Simulation summary

[HSE06] triclinic ZrTeSe [P1], P1 order with 67% unlike pairs: computed bandgap energy = 0.0 eV
[PET-OMAD-S (machine-learned potential)] monoclinic Cs2RbTl3I6 [C2/m]: E_form = -1.2 eV per atom
[HSE06] monoclinic ordered Si1.5Ge0.5C3 [Cm], +2.4% uniaxial strain along [100]: E_onset (α = 10 μm⁻¹) = 4.240 eV, reflectance R at λ = 589 nm = 22.04 %, real part of the complex refractive index at 589 nm = 2.770, optical constant k at λ = 589 nm = 0.015, real part of the complex refractive index at 193 nm = 3.706, optical constant k at λ = 193 nm = 1.161
[BEEF-vdW] MnPd3Ag4 [Immm] (remark: doubtful: it includes the strain energy of another functional's geometry): E_form = -0.1 eV per atom
[HISS+SOC] monoclinic Pd2AlPb [P21/c]: DOS within ~0.4 eV of EF = 0.270 states/eV per atom
[HSE06] monoclinic Be4CdSnS6 [P2/m] (remark: doubtful: it relaxed to a cell whose proportions differ from the given one's by over 8%): computed minimum direct energy gap = 1.388 eV
[SCAN] Hf3ZrO8 [P-4m2] (remark: doubtful: it includes the strain energy of another functional's geometry): E_form = -3.9 eV per atom
[PBEsol] orthorhombic In3GaAl2Sb6 [Pmm2]: computed bandgap energy = 0.2 eV
[SevenNet-0 (machine-learned potential)] tetragonal K2CdH4 [I4/mmm]: shear modulus (VRH average) = 12.65 GPa, VRH-averaged elastic modulus E = 31.63 GPa, elastic stiffness constant C11 = 33.31 GPa, elastic stiffness constant C12 = 10.48 GPa, elastic stiffness constant C13 = 16.31 GPa, elastic stiffness constant C33 = 39.77 GPa
[rMS-RPBEl] La2FeO4 [I4/mmm]: average volume per atom = 14 Å3/atom
[PBEsol] tetragonal BaPd3Ge [I4mm]: E_form = -0.6 eV per atom
[PBEsol+DMFT] tetragonal SmRhP [I41md]: largest paramagnetic-state d-shell local moment at long times = 0.051 μ_B, largest equal-time local magnetic moment of any d shell = 1.171 μ_B, quasi-particle mass in units of the bare band mass = 1.048
[PBEsol] Si5Ge3C2 [Cm]: average volume per atom = 16 Å3/atom
[HSE06] K3TeO3F3 [R3], +3% biaxial strain in the (0001) plane, other dimensions held: nearest-neighbor distance averaged over all atoms = 2.173 Å, shortest F nearest-neighbour distance = 2.022 Å, first-shell F bond distance (max.) = 2.022 Å
[r²SCAN] monoclinic Sn4Pb2S3Te3 [Pm] (remark: doubtful: the gap is so narrow that the bands may be inverted): harmonic mean of the directional hole effective masses = 0.217 m_0
[rev-vdW-DF2] trigonal Hf4ZrS6Se4 [P3m1], at 2 GPa: me* = 0.49 m_0